## KGaS$_{2}$ in I$\bar{4}$2d, #122
DFT-r2SCAN results
calculated density: 2.85 g/cc
E$_{hull}$ (compound itself excluded from the hull): 55 meV atom⁻¹
cohesive energy (E$_{coh}$): 3.59 eV atom⁻¹

## K6Lu5VO12 in P-3m1
r2SCAN+U results
remark: the magnetic order is undecided
maximum on-site magnetic moment: 1.66 μB
magnetization: 0.07 T
min(E$_{non}$-FM) − E$_{FM}$: 0.0 meV per magnetic atom